Relaxed structures from a DFT study of interstitial H in amorphous SnO2

They can include metastable forms and reference structures, such as a clean host or a free molecule. Learned potentials proposed many of the starting structures, and made any amorphous part.

A periodic cell (HO104Sn52, charge +1), relaxed in r2SCAN:
157
Lattice="12.5653 0 0 0 12.5653 0 0 0 12.5653" pbc="T T T"
O 4.74 6.154 0
Sn 4.654 12.065 0.003
O 12.548 0.951 0.054
O 7.383 5.581 0.069
Sn 4.595 8.118 0.061
O 9.057 8.088 0.149
O 12.044 8.327 0.096
O 10.841 10.586 0.152
O 6.478 8.861 0.282
Sn 8.186 2.32 0.374
Sn 1.973 1.369 0.548
Sn 1.049 7.098 0.477
O 3.822 10.08 0.604
O 1.882 3.403 0.777
O 9.741 0.8 0.998
Sn 0.141 10.18 0.952
O 8.292 10.906 0.994
O 3.871 1.313 1.217
Sn 10.468 4.714 1.19
O 12.293 5.79 1.505
O 2.357 5.854 1.596
O 7 1.299 1.656
Sn 7.94 8.88 1.681
Sn 11.504 1.337 1.812
O 11.744 3.321 1.753
O 8.629 3.785 1.771
O 1.339 8.746 1.792
O 5.349 11.849 1.875
O 4.277 7.917 2.137
Sn 0.978 4.434 2.246
O 5.567 4.694 2.16
Sn 7.492 5.398 2.188
O 0.958 1.202 2.343
O 2.086 11.274 2.337
O 9.593 6.123 2.366
Sn 7.39 12.031 2.363
Sn 3.102 9.559 2.549
O 11.96 11.292 2.572
Sn 4.098 5.982 2.662
O 9.756 8.956 2.731
O 7.136 7.298 2.771
Sn 4.786 0.933 2.925
O 7.038 10.104 3.081
H 5.59 3.385 3.26
O 9.092 12.013 3.508
O 11.21 1.53 3.771
Sn 10.428 7.266 3.82
Sn 10.493 10.574 3.763
Sn 1.427 12.489 3.76
O 5.328 2.641 3.88
O 0.949 3.477 3.927
O 12.367 7.076 3.87
O 6.304 0.054 4.106
O 2.6 5.583 4.097
O 3.249 0.701 4.217
O 7.699 5.075 4.237
O 4.189 10.388 4.246
O 8.295 2.266 4.295
O 2.441 8.577 4.312
O 5.082 5.836 4.543
O 10.602 4.631 4.643
Sn 9.671 0.892 4.848
Sn 6.182 10.163 4.869
Sn 6.88 6.697 5.102
Sn 1.354 7.059 5.121
O 10.831 9.101 5.074
O 1.041 11.002 5.1
O 8.934 7.274 5.219
O 10.896 11.876 5.342
Sn 6.631 1.655 5.391
Sn 12.225 3.707 5.351
Sn 8.897 3.974 5.446
O 6.004 8.354 5.577
O 1.056 0.97 5.656
Sn 3.765 4.89 5.743
Sn 2.734 10.028 5.747
O 8.114 10.228 5.763
O 2.73 3.254 6.132
O 0.355 5.558 6.089
O 8.183 0.527 6.347
Sn 3.124 1.278 6.283
O 10.105 2.39 6.266
O 7.116 3.373 6.313
O 5.064 1.418 6.481
O 2.86 6.507 6.512
Sn 9.4 8.819 6.524
O 5.901 11.245 6.522
Sn 12.509 12.114 6.532
O 1.332 8.619 6.663
O 3.124 11.806 6.869
O 6.567 6.083 7.037
O 12.503 3.24 7.226
O 8.981 4.855 7.309
O 3.891 9.33 7.251
O 4.705 4.514 7.478
O 10.972 7.75 7.493
Sn 7.719 11.436 7.539
O 12.236 10.588 7.73
O 11.243 0.378 7.854
O 8.329 7.722 7.921
O 9.403 10.261 7.918
Sn 0.501 4.987 8.033
Sn 9.605 1.662 8.106
Sn 6.891 4.191 8.124
Sn 2.865 7.742 8.119
Sn 4.723 11.012 8.144
O 3.103 1.625 8.398
Sn 0.037 8.694 8.377
Sn 9.762 6.37 8.467
O 1.014 6.863 8.595
Sn 6.363 7.429 8.589
O 6.372 9.713 8.774
O 6.243 12.362 8.77
O 7.988 2.521 8.892
Sn 3.772 3.474 8.853
O 8.91 12.486 8.872
O 11.375 5.263 9.047
O 4.459 7.132 9.009
Sn 10.694 11.308 9.042
O 5.627 2.84 9.142
O 1.934 4.243 9.192
O 1.866 9.106 9.305
O 0.869 0.298 9.585
O 10.726 2.41 9.568
O 6.388 5.423 9.666
O 3.477 11.25 9.712
O 8.906 5.142 9.936
O 11.527 9.624 9.886
Sn 2.803 0.548 10.095
Sn 6.571 1.346 10.136
O 9.928 7.537 10.217
O 7.124 7.754 10.477
Sn 12.199 1.401 10.635
Sn 10.609 4.169 10.617
O 10.832 12.422 10.726
O 3.883 4.149 10.826
O 4.658 9.167 10.88
Sn 6.757 9.715 10.903
O 8.844 10.31 10.882
O 4.736 0.925 10.963
O 12.45 3.398 11.081
Sn 2.639 9.783 11.063
O 2.097 2.117 11.173
Sn 1.839 4.145 11.339
Sn 8.585 6.584 11.406
O 8.104 0.866 11.463
Sn 5.716 4.801 11.502
O 0.996 5.861 11.505
Sn 10.502 8.964 11.516
O 6.267 11.48 11.59
O 6.664 3.022 11.721
O 0.971 10.514 11.782
O 10.393 5.687 12.036
O 2.61 7.986 12.032
O 2.707 12.314 12.049
Sn 9.365 11.908 12.104
O 9.892 3.155 12.212

A periodic cell (HO104Sn52, charge +1), relaxed in HSE06:
157
Lattice="12.5653 0 0 0 12.5653 0 0 0 12.5653" pbc="T T T"
O 12.559 0.972 0.033
O 7.38 5.593 0.07
Sn 4.583 8.118 0.087
O 9.058 8.094 0.147
O 12.047 8.312 0.066
O 10.835 10.576 0.112
Sn 8.194 2.325 0.344
O 6.473 8.849 0.278
Sn 1.979 1.352 0.538
Sn 1.056 7.088 0.489
O 3.837 10.069 0.657
O 1.864 3.382 0.763
O 9.771 0.789 0.943
Sn 0.105 10.128 0.944
O 8.293 10.913 0.996
O 3.852 1.305 1.231
Sn 10.457 4.733 1.211
O 12.297 5.798 1.516
O 7.071 1.301 1.638
O 2.36 5.83 1.631
O 11.729 3.331 1.736
O 8.62 3.819 1.735
Sn 7.933 8.891 1.672
Sn 11.502 1.352 1.771
O 1.327 8.734 1.796
O 5.372 11.89 1.847
Sn 0.963 4.419 2.205
O 5.555 4.749 2.179
Sn 7.483 5.414 2.191
O 4.249 7.899 2.156
O 0.944 1.163 2.322
O 9.609 6.122 2.401
O 2.115 11.276 2.394
Sn 7.393 12.041 2.36
Sn 3.087 9.554 2.56
O 11.957 11.195 2.56
Sn 4.078 5.99 2.724
O 7.16 7.307 2.747
O 9.736 8.966 2.736
Sn 4.764 0.922 2.926
O 7.027 10.119 3.076
H 5.569 3.39 3.226
O 9.086 12.008 3.507
O 11.194 1.469 3.71
O 5.34 2.632 3.83
Sn 10.405 7.306 3.829
Sn 10.483 10.58 3.761
Sn 1.441 12.504 3.773
O 0.93 3.513 3.902
O 12.329 7.082 3.938
O 6.298 0.089 4.074
O 2.599 5.638 4.15
O 3.25 0.712 4.225
O 7.72 5.084 4.243
O 8.313 2.294 4.293
O 2.414 8.611 4.325
O 4.205 10.36 4.259
O 5.085 5.799 4.583
O 10.615 4.604 4.679
Sn 9.669 0.902 4.823
Sn 6.186 10.124 4.866
Sn 6.883 6.659 5.144
Sn 1.349 7.097 5.139
O 10.784 9.12 5.079
O 1.053 11.023 5.114
O 8.929 7.273 5.234
Sn 6.634 1.682 5.348
O 10.892 11.891 5.331
Sn 12.281 3.799 5.364
Sn 8.91 3.969 5.461
O 6.011 8.321 5.549
O 1.073 0.958 5.668
Sn 2.743 10.053 5.75
Sn 3.742 4.913 5.782
O 8.104 10.207 5.76
O 2.745 3.247 6.083
O 0.389 5.595 6.13
O 8.154 0.517 6.27
Sn 3.145 1.283 6.289
O 10.081 2.364 6.274
O 7.122 3.379 6.306
O 5.08 1.418 6.44
O 2.858 6.538 6.535
Sn 9.38 8.812 6.54
O 5.909 11.197 6.524
Sn 12.496 12.119 6.517
O 1.323 8.635 6.672
O 3.163 11.814 6.862
O 6.564 6.073 7.067
O 12.499 3.29 7.222
O 8.978 4.86 7.316
O 3.867 9.337 7.253
O 4.687 4.497 7.492
O 10.953 7.761 7.515
Sn 7.729 11.476 7.478
O 12.226 10.598 7.72
O 11.27 0.386 7.862
O 8.321 7.709 7.932
O 9.374 10.273 7.909
Sn 9.632 1.683 8.113
Sn 6.891 4.175 8.12
Sn 0.501 5.008 8.073
Sn 2.859 7.759 8.132
Sn 4.741 10.984 8.152
O 3.118 1.636 8.403
Sn 0.028 8.707 8.366
Sn 9.753 6.368 8.481
O 1.005 6.884 8.604
Sn 6.356 7.412 8.617
O 6.316 9.656 8.807
O 6.269 12.33 8.759
O 8.924 12.506 8.806
O 7.992 2.514 8.87
Sn 3.785 3.471 8.88
O 4.451 7.143 9.003
Sn 10.685 11.312 9.015
O 5.638 2.823 9.131
O 11.369 5.268 9.061
O 1.949 4.254 9.193
O 1.852 9.105 9.315
O 0.89 0.317 9.609
O 10.727 2.417 9.58
O 6.393 5.404 9.658
O 3.476 11.246 9.697
O 11.503 9.627 9.864
O 8.924 5.146 9.956
Sn 2.823 0.543 10.093
Sn 6.577 1.333 10.115
O 9.925 7.526 10.229
O 7.13 7.738 10.486
Sn 12.188 1.389 10.625
Sn 10.622 4.172 10.633
O 10.813 12.419 10.698
O 3.897 4.143 10.827
O 4.76 0.897 10.949
O 4.625 9.174 10.92
Sn 6.741 9.691 10.903
O 8.82 10.302 10.884
O 12.468 3.383 11.047
Sn 2.627 9.771 11.065
O 2.148 2.112 11.181
Sn 1.853 4.121 11.335
O 8.092 0.858 11.44
Sn 8.591 6.582 11.421
Sn 5.729 4.81 11.496
O 1.029 5.83 11.546
Sn 10.491 8.964 11.498
O 6.256 11.445 11.588
O 6.672 3.036 11.714
O 0.997 10.515 11.827
O 2.734 12.308 12.042
O 10.39 5.675 12.052
O 2.598 7.996 12.061
Sn 9.351 11.895 12.088
O 9.897 3.154 12.208
O 4.747 6.171 12.508
Sn 4.66 12.04 12.56

A periodic cell (HO104Sn52, charge +1), relaxed in r2SCAN:
157
Lattice="12.5653 0 0 0 12.5653 0 0 0 12.5653" pbc="T T T"
O 7.375 5.605 0.049
Sn 4.599 8.153 0.032
Sn 4.648 12.084 0.03
O 12.542 0.973 0.057
O 9.064 8.093 0.145
O 12.059 8.337 0.1
O 10.858 10.591 0.172
O 6.492 8.878 0.265
Sn 8.195 2.321 0.392
Sn 1.06 7.106 0.467
Sn 1.968 1.385 0.552
O 3.848 10.106 0.613
O 1.862 3.418 0.774
O 9.757 0.811 1.013
Sn 0.171 10.195 0.963
O 8.288 10.916 0.981
O 3.851 1.326 1.239
Sn 10.463 4.73 1.183
O 12.295 5.795 1.483
O 2.352 5.87 1.59
O 7.021 1.305 1.683
Sn 7.948 8.873 1.678
Sn 11.512 1.356 1.831
O 11.729 3.337 1.777
O 8.621 3.803 1.758
O 1.345 8.741 1.797
O 5.34 11.905 1.906
O 5.522 4.821 1.965
O 4.284 7.922 2.106
Sn 7.445 5.377 2.193
Sn 0.975 4.452 2.253
O 2.06 11.25 2.316
O 0.963 1.199 2.35
O 9.591 6.125 2.366
Sn 7.391 12.027 2.369
Sn 3.113 9.553 2.543
O 11.976 11.302 2.592
Sn 4.088 5.995 2.66
O 9.767 8.955 2.721
O 7.154 7.296 2.776
Sn 4.798 1.018 2.95
O 7.04 10.091 3.055
O 9.114 12.017 3.498
O 11.248 1.528 3.805
Sn 10.436 7.26 3.812
Sn 10.497 10.568 3.756
Sn 1.407 12.456 3.752
O 0.95 3.48 3.928
O 12.376 7.061 3.864
O 5.314 2.529 4.072
O 2.604 5.553 4.087
O 7.69 5.076 4.238
O 4.175 10.382 4.236
O 6.35 12.51 4.152
O 3.237 0.635 4.254
O 8.361 2.267 4.264
O 2.456 8.544 4.309
O 5.089 5.855 4.508
O 10.603 4.627 4.644
Sn 6.185 10.219 4.845
Sn 9.695 0.88 4.864
Sn 6.883 6.731 5.064
Sn 1.361 7.026 5.118
O 10.833 9.096 5.067
O 1.042 10.983 5.112
O 8.942 7.273 5.215
Sn 6.664 1.665 5.285
Sn 12.207 3.667 5.343
O 10.898 11.855 5.347
Sn 8.897 3.975 5.436
O 6.014 8.391 5.537
O 1.024 0.952 5.671
Sn 3.809 4.852 5.699
Sn 2.738 10.006 5.734
O 8.109 10.243 5.763
O 2.796 3.201 6.099
O 0.341 5.537 6.08
Sn 3.07 1.239 6.277
O 10.114 2.389 6.281
O 7.143 3.317 6.319
O 8.183 0.533 6.359
O 2.865 6.449 6.509
Sn 9.394 8.823 6.511
O 5.872 11.229 6.541
Sn 12.494 12.09 6.549
O 5.125 1.342 6.579
O 1.342 8.592 6.658
O 3.129 11.796 6.872
O 6.565 6.066 6.993
O 12.549 3.21 7.213
O 3.887 9.311 7.25
O 8.968 4.853 7.306
H 5.439 0.942 7.436
O 4.722 4.492 7.451
O 10.965 7.752 7.489
Sn 7.69 11.412 7.55
O 12.234 10.572 7.745
O 11.197 0.34 7.861
O 8.315 7.718 7.915
O 9.4 10.252 7.91
Sn 0.499 4.971 8.019
Sn 9.573 1.631 8.107
Sn 6.918 4.169 8.109
Sn 2.857 7.714 8.099
Sn 4.708 10.965 8.171
O 3.136 1.62 8.385
Sn 0.036 8.682 8.377
Sn 9.764 6.373 8.46
O 1.008 6.848 8.587
Sn 6.377 7.333 8.594
O 6.12 12.549 8.65
O 6.44 9.873 8.794
O 7.997 2.528 8.926
Sn 3.781 3.489 8.85
O 8.847 12.46 8.899
O 11.367 5.247 9.025
O 4.468 7.163 9.003
O 5.631 2.822 9.108
Sn 10.663 11.283 9.062
O 1.945 4.25 9.181
O 1.87 9.091 9.29
O 0.873 0.323 9.566
O 10.716 2.398 9.556
O 6.386 5.407 9.64
O 3.449 11.266 9.705
O 8.9 5.152 9.925
O 11.537 9.617 9.895
Sn 2.803 0.568 10.103
Sn 6.563 1.367 10.183
O 9.929 7.548 10.211
O 7.124 7.778 10.453
Sn 12.197 1.409 10.63
Sn 10.596 4.16 10.603
O 10.832 12.424 10.724
O 3.894 4.112 10.824
O 4.663 9.217 10.856
Sn 6.776 9.744 10.906
O 8.871 10.322 10.886
O 4.72 0.956 10.99
Sn 2.627 9.803 11.04
O 12.447 3.413 11.057
O 2.079 2.127 11.172
Sn 1.843 4.155 11.334
Sn 8.588 6.596 11.398
O 8.113 0.869 11.483
Sn 5.718 4.808 11.518
O 1.022 5.882 11.485
Sn 10.519 8.965 11.529
O 6.247 11.521 11.553
O 6.673 3.026 11.717
O 0.967 10.535 11.776
O 10.391 5.688 12.019
O 2.603 8.035 12.032
Sn 9.388 11.916 12.124
O 2.704 12.329 12.053
O 9.894 3.157 12.211
O 4.675 6.22 12.36

A periodic cell (HO104Sn52, charge +1), relaxed in HSE06:
157
Lattice="12.5653 0 0 0 12.5653 0 0 0 12.5653" pbc="T T T"
O 12.55 0.997 0.039
O 7.371 5.611 0.042
Sn 4.649 12.066 0.029
O 9.065 8.09 0.141
Sn 4.594 8.16 0.052
O 12.064 8.321 0.067
O 10.853 10.577 0.128
O 6.494 8.863 0.253
Sn 8.201 2.315 0.368
Sn 1.971 1.373 0.549
Sn 1.071 7.099 0.473
O 3.864 10.099 0.657
O 1.841 3.402 0.765
Sn 0.139 10.145 0.947
O 9.783 0.797 0.961
O 8.296 10.914 0.988
Sn 10.45 4.745 1.192
O 3.83 1.31 1.264
O 12.295 5.802 1.481
O 2.349 5.85 1.621
O 7.089 1.295 1.673
O 8.609 3.828 1.72
Sn 7.942 8.877 1.668
Sn 11.507 1.368 1.794
O 11.709 3.346 1.763
O 1.339 8.732 1.792
O 5.364 11.936 1.885
O 5.51 4.875 1.971
O 4.254 7.909 2.118
Sn 0.954 4.442 2.215
Sn 7.435 5.38 2.195
O 0.947 1.166 2.333
O 9.609 6.115 2.397
O 2.083 11.252 2.367
Sn 7.397 12.024 2.37
Sn 3.099 9.552 2.551
O 11.976 11.201 2.571
Sn 4.072 6.002 2.704
O 9.751 8.956 2.723
O 7.18 7.293 2.757
Sn 4.783 0.992 2.961
O 7.034 10.091 3.051
O 9.107 11.997 3.508
O 11.227 1.451 3.743
Sn 10.495 10.566 3.747
Sn 10.415 7.29 3.816
Sn 1.424 12.473 3.763
O 0.923 3.521 3.905
O 12.341 7.057 3.924
O 5.349 2.499 4.035
O 2.605 5.611 4.135
O 6.348 12.503 4.137
O 7.71 5.076 4.242
O 4.187 10.364 4.245
O 3.238 0.646 4.268
O 8.375 2.269 4.274
O 2.427 8.585 4.318
O 5.096 5.817 4.531
O 10.607 4.605 4.69
Sn 6.189 10.196 4.844
Sn 9.696 0.874 4.853
Sn 6.888 6.702 5.081
Sn 1.36 7.069 5.129
O 10.791 9.106 5.067
O 1.056 11.008 5.123
O 8.937 7.271 5.224
Sn 6.673 1.651 5.268
O 10.902 11.856 5.336
Sn 12.261 3.777 5.363
Sn 8.901 3.954 5.452
O 6.013 8.362 5.494
O 1.038 0.944 5.687
Sn 3.789 4.887 5.734
Sn 2.75 10.039 5.734
O 8.086 10.211 5.784
O 2.814 3.204 6.042
O 0.379 5.584 6.123
O 8.166 0.503 6.32
Sn 3.078 1.256 6.285
O 10.089 2.355 6.296
O 7.144 3.302 6.314
O 2.873 6.496 6.523
Sn 9.379 8.812 6.522
O 5.874 11.208 6.537
Sn 12.484 12.094 6.536
O 5.13 1.343 6.56
O 1.339 8.612 6.664
O 3.152 11.821 6.867
O 6.566 6.039 6.999
O 12.55 3.266 7.212
O 8.96 4.847 7.314
O 3.868 9.347 7.255
H 5.447 0.948 7.416
O 4.693 4.491 7.469
O 10.95 7.755 7.507
Sn 7.681 11.41 7.537
O 12.241 10.584 7.744
O 11.21 0.336 7.865
O 8.304 7.696 7.918
O 9.395 10.25 7.902
Sn 9.579 1.623 8.111
Sn 6.925 4.143 8.101
Sn 0.502 4.998 8.062
Sn 2.86 7.749 8.099
Sn 4.715 10.989 8.171
O 3.142 1.641 8.395
Sn 0.032 8.693 8.366
Sn 9.758 6.367 8.469
O 6.116 0.009 8.63
O 1.011 6.873 8.594
Sn 6.385 7.27 8.611
O 6.44 9.932 8.813
O 7.995 2.513 8.91
Sn 3.79 3.493 8.879
O 8.853 12.454 8.86
O 11.361 5.252 9.038
O 4.48 7.211 8.98
Sn 10.661 11.279 9.041
O 5.637 2.829 9.11
O 1.955 4.261 9.188
O 1.863 9.094 9.296
O 0.889 0.351 9.591
O 10.706 2.394 9.561
O 6.393 5.383 9.63
O 3.444 11.273 9.694
O 8.911 5.156 9.936
O 11.518 9.611 9.875
Sn 2.816 0.572 10.108
Sn 6.558 1.369 10.172
O 9.922 7.537 10.218
O 7.126 7.777 10.44
Sn 12.177 1.399 10.624
Sn 10.596 4.154 10.61
O 10.815 12.415 10.702
O 3.902 4.121 10.829
O 4.641 9.231 10.884
Sn 6.762 9.737 10.897
O 8.848 10.311 10.892
O 4.736 0.936 10.987
O 12.455 3.399 11.023
Sn 2.623 9.795 11.035
O 2.128 2.13 11.188
Sn 1.848 4.134 11.334
Sn 8.587 6.596 11.404
O 8.097 0.86 11.463
Sn 5.727 4.813 11.518
O 1.054 5.859 11.516
Sn 10.508 8.96 11.512
O 6.238 11.494 11.573
O 6.676 3.035 11.715
O 0.997 10.534 11.811
O 10.379 5.67 12.025
O 2.601 8.046 12.05
Sn 9.373 11.901 12.108
O 2.724 12.33 12.052
O 9.894 3.151 12.204
O 4.695 6.247 12.308

A periodic cell (HO104Sn52, charge +1), relaxed in r2SCAN:
157
Lattice="12.5653 0 0 0 12.5653 0 0 0 12.5653" pbc="T T T"
Sn 4.641 12.059 0.039
O 12.553 0.951 0.096
O 7.378 5.596 0.066
Sn 4.58 8.143 0.051
O 9.064 8.093 0.145
O 12.041 8.338 0.103
O 10.848 10.591 0.161
O 6.479 8.857 0.278
Sn 8.183 2.322 0.4
Sn 1.029 7.103 0.495
Sn 1.972 1.363 0.56
O 3.836 10.098 0.642
O 1.865 3.397 0.797
O 9.759 0.818 1.021
Sn 0.15 10.202 0.974
O 8.305 10.914 0.995
O 3.87 1.316 1.2
Sn 10.444 4.706 1.191
O 12.269 5.768 1.503
O 2.309 5.851 1.629
O 7.008 1.3 1.7
Sn 7.95 8.874 1.676
O 11.724 3.306 1.793
O 8.606 3.793 1.783
O 1.31 8.74 1.824
Sn 11.519 1.303 1.882
O 5.351 11.905 1.917
O 5.512 4.812 1.987
O 4.256 7.913 2.115
Sn 7.434 5.386 2.203
Sn 0.939 4.411 2.263
O 2.029 11.234 2.298
O 0.985 1.219 2.397
O 9.571 6.125 2.356
Sn 7.404 12.017 2.38
Sn 4.069 5.988 2.647
Sn 3.092 9.541 2.562
O 11.927 11.361 2.563
O 9.774 8.963 2.727
O 7.154 7.311 2.779
Sn 4.89 1.077 2.888
O 7.058 10.088 3.062
O 9.135 12.051 3.494
O 12.357 7.07 3.85
Sn 10.417 7.26 3.807
Sn 10.494 10.582 3.773
Sn 1.512 12.458 3.764
O 11.223 1.633 3.851
O 5.396 2.568 4.009
O 0.903 3.535 4.022
O 2.621 5.56 4.128
O 3.33 0.63 4.202
O 7.641 5.112 4.248
O 6.388 12.483 4.18
O 8.305 2.265 4.324
O 2.445 8.51 4.329
O 4.162 10.359 4.252
O 5.09 5.966 4.493
O 10.511 4.681 4.628
Sn 6.2 10.285 4.845
Sn 9.675 0.906 4.873
H 2.168 3.232 4.987
Sn 6.889 6.789 5.082
Sn 1.31 7.019 5.137
O 10.836 9.113 5.082
O 1.068 10.977 5.096
O 8.938 7.299 5.219
O 10.933 11.903 5.329
Sn 6.577 1.656 5.377
Sn 12.031 3.655 5.371
Sn 8.812 3.991 5.43
O 6.068 8.464 5.572
O 1.155 0.938 5.675
O 2.881 3.172 5.691
Sn 3.877 4.984 5.721
O 8.168 10.313 5.745
Sn 2.743 9.96 5.76
O 0.238 5.562 6.09
Sn 3.226 1.145 6.274
O 10.158 2.47 6.271
O 7.093 3.352 6.345
O 8.239 0.593 6.408
Sn 9.386 8.847 6.523
Sn 12.543 12.112 6.525
O 5.124 1.309 6.633
O 2.787 6.425 6.573
O 5.924 11.217 6.588
O 1.318 8.586 6.672
O 3.149 11.722 6.89
O 6.448 6.092 7.001
O 0.113 3.203 7.168
O 8.92 4.878 7.304
O 3.889 9.258 7.275
O 4.629 4.351 7.415
O 10.95 7.768 7.496
Sn 7.751 11.476 7.545
O 12.239 10.592 7.726
O 11.255 0.386 7.827
O 8.297 7.702 7.89
Sn 0.507 4.982 8.014
O 9.39 10.256 7.955
Sn 9.617 1.668 8.102
Sn 6.933 4.177 8.148
Sn 2.835 7.707 8.164
Sn 4.747 10.932 8.185
O 3.051 1.661 8.355
Sn 0.017 8.694 8.377
Sn 9.749 6.383 8.462
O 0.974 6.857 8.623
Sn 6.33 7.411 8.599
O 6.337 9.644 8.809
O 6.29 12.297 8.842
O 8.015 2.522 8.924
Sn 3.788 3.456 8.94
O 8.945 12.499 8.899
O 11.346 5.215 8.991
O 4.426 7.066 9.032
Sn 10.713 11.327 9.043
O 5.649 2.829 9.154
O 1.952 4.272 9.202
O 1.842 9.101 9.313
O 0.862 0.293 9.595
O 10.755 2.412 9.559
O 6.358 5.401 9.654
O 3.453 11.251 9.695
O 8.895 5.149 9.929
O 11.527 9.639 9.889
Sn 2.801 0.551 10.08
Sn 6.577 1.326 10.159
O 9.934 7.54 10.212
O 7.121 7.742 10.479
Sn 10.597 4.167 10.61
Sn 12.214 1.407 10.666
O 10.849 12.431 10.741
O 4.721 0.922 10.945
O 3.884 4.093 10.887
O 4.626 9.2 10.88
Sn 6.759 9.716 10.916
O 8.84 10.317 10.898
O 12.438 3.411 11.107
Sn 2.609 9.805 11.063
O 2.066 2.113 11.17
Sn 1.827 4.151 11.358
Sn 8.587 6.591 11.408
O 8.104 0.862 11.495
Sn 5.723 4.805 11.54
O 1.006 5.875 11.516
Sn 10.506 8.975 11.518
O 6.252 11.479 11.62
O 6.662 3.015 11.741
O 0.95 10.539 11.791
O 10.39 5.684 12.03
O 2.706 12.314 12.042
O 2.576 8.033 12.064
Sn 9.382 11.915 12.121
O 9.877 3.166 12.216
O 4.664 6.205 12.402

A periodic cell (HO104Sn52, charge +1), relaxed in HSE06:
157
Lattice="12.5653 0 0 0 12.5653 0 0 0 12.5653" pbc="T T T"
Sn 4.646 12.034 0.033
O 12.562 0.973 0.068
O 7.375 5.603 0.064
Sn 4.567 8.139 0.076
O 9.064 8.095 0.144
O 12.043 8.32 0.078
O 10.844 10.581 0.119
O 6.473 8.839 0.275
Sn 8.185 2.321 0.372
Sn 1.978 1.345 0.549
Sn 1.036 7.089 0.508
O 3.849 10.086 0.688
O 1.848 3.374 0.794
O 9.781 0.801 0.965
Sn 0.116 10.145 0.971
O 8.307 10.912 0.993
O 3.85 1.285 1.219
Sn 10.432 4.723 1.206
O 12.271 5.775 1.516
O 7.07 1.29 1.681
O 8.594 3.82 1.746
O 2.31 5.822 1.666
Sn 7.942 8.877 1.669
Sn 11.512 1.323 1.824
O 11.71 3.319 1.773
O 1.303 8.721 1.826
O 5.378 11.925 1.89
O 5.499 4.869 2.006
O 4.225 7.897 2.131
Sn 0.921 4.395 2.235
Sn 7.422 5.394 2.205
O 2.042 11.225 2.345
O 0.968 1.18 2.371
O 9.586 6.12 2.388
Sn 7.412 12.018 2.373
Sn 3.078 9.536 2.572
O 11.926 11.247 2.554
Sn 4.05 5.994 2.702
O 9.753 8.967 2.735
O 7.176 7.311 2.763
Sn 4.865 1.035 2.898
O 7.052 10.094 3.052
O 9.127 12.037 3.498
O 11.204 1.557 3.764
Sn 10.391 7.293 3.816
Sn 10.484 10.582 3.774
Sn 1.511 12.466 3.768
O 12.318 7.071 3.916
O 5.418 2.539 3.956
O 0.879 3.578 4.014
O 3.319 0.632 4.21
O 2.612 5.616 4.181
O 6.38 12.481 4.162
O 8.32 2.287 4.321
O 7.66 5.121 4.253
O 2.416 8.548 4.342
O 4.173 10.342 4.261
O 5.091 5.93 4.529
O 10.511 4.68 4.665
Sn 9.681 0.917 4.84
Sn 6.204 10.269 4.836
H 2.192 3.229 4.978
Sn 6.889 6.765 5.109
O 10.793 9.126 5.089
O 1.079 11.003 5.113
Sn 1.301 7.065 5.157
O 8.929 7.301 5.232
Sn 6.584 1.667 5.34
O 10.93 11.916 5.321
Sn 12.079 3.789 5.41
Sn 8.816 3.984 5.441
O 6.071 8.446 5.531
O 1.17 0.931 5.692
O 2.901 3.177 5.67
O 8.158 10.297 5.745
Sn 3.844 5.015 5.759
Sn 2.752 9.987 5.763
O 0.261 5.614 6.145
O 8.222 0.59 6.344
Sn 3.235 1.142 6.279
O 10.154 2.453 6.265
O 7.093 3.354 6.336
Sn 9.366 8.843 6.537
Sn 12.529 12.12 6.511
O 5.132 1.31 6.584
O 2.779 6.466 6.596
O 5.934 11.177 6.593
O 1.308 8.609 6.682
O 3.182 11.729 6.884
O 6.458 6.091 7.021
O 0.109 3.264 7.184
O 8.92 4.878 7.313
O 3.869 9.272 7.276
O 4.605 4.357 7.425
O 10.935 7.779 7.519
Sn 7.76 11.512 7.493
O 12.233 10.608 7.721
O 11.28 0.397 7.833
O 8.295 7.695 7.904
O 9.367 10.271 7.944
Sn 9.642 1.687 8.091
Sn 6.945 4.166 8.141
Sn 0.514 5.015 8.072
Sn 2.833 7.735 8.178
Sn 4.763 10.916 8.192
O 3.077 1.665 8.362
Sn 0.011 8.713 8.371
Sn 9.743 6.385 8.477
O 0.974 6.886 8.641
Sn 6.329 7.393 8.621
O 6.287 9.599 8.843
O 6.312 12.28 8.826
O 8.96 12.519 8.836
O 8.022 2.514 8.893
Sn 3.802 3.454 8.95
O 11.343 5.226 9.011
O 4.423 7.082 9.019
Sn 10.702 11.331 9.018
O 5.661 2.82 9.136
O 1.967 4.276 9.211
O 1.832 9.11 9.323
O 0.886 0.32 9.615
O 10.748 2.417 9.565
O 6.367 5.385 9.64
O 3.457 11.249 9.683
O 8.912 5.153 9.945
O 11.502 9.642 9.868
Sn 2.823 0.547 10.082
Sn 6.581 1.319 10.134
O 9.933 7.529 10.227
O 7.13 7.728 10.484
Sn 12.199 1.397 10.649
Sn 10.605 4.165 10.624
O 10.83 12.427 10.713
O 4.746 0.899 10.933
O 3.901 4.095 10.878
O 4.594 9.204 10.919
Sn 6.745 9.691 10.919
O 8.816 10.306 10.898
O 12.456 3.393 11.069
Sn 2.6 9.794 11.069
O 2.123 2.111 11.184
Sn 1.846 4.125 11.36
Sn 8.592 6.588 11.421
O 8.089 0.853 11.471
Sn 5.736 4.815 11.526
Sn 10.496 8.973 11.504
O 1.038 5.84 11.557
O 6.237 11.443 11.617
O 6.671 3.03 11.73
O 0.975 10.535 11.837
O 10.386 5.669 12.042
O 2.73 12.306 12.032
O 2.566 8.036 12.089
Sn 9.366 11.9 12.102
O 9.88 3.161 12.214
O 4.681 6.221 12.352
